First-principles data

Within r²SCAN, Ti on the Co site at the Σ11 (113)[1-10] symmetric tilt grain boundary in fluorite CoSi$_{2}$ (Co-site substitution at the loosest site, GB area per solute 0.94 nm²) (remark: not checked against measurements) is found to have an E$_{seg}$ relative to a substitutional site in bulk CoSi$_{2}$ (negative if bound) of -0.86 eV.